Calculated properties

HSE06 ΔSCF on r2SCAN+rVV10 geometries run on low-cristobalite SiO₂ (101) facet terminated by single silanols at 4.9/nm², C atom (in a molecule with no bond to the surface; bonded to 2 O and C) of intact adsorbed tBuCOOH, coverage 0.61 per nm² (remark: its lab check passed, but had no case like this) finished: EB(C 1s) (adsorbate-free surface E_vac = 0, calibrated to one experimental line) = 294.99 eV